Calculated properties

Task: estimate the HSE06 result for a (11-20)-oriented surface of Cd₂S₃SeZn₂ in R3m (6.0 Å thin film).
Answer: surface energy 0.41 J/m²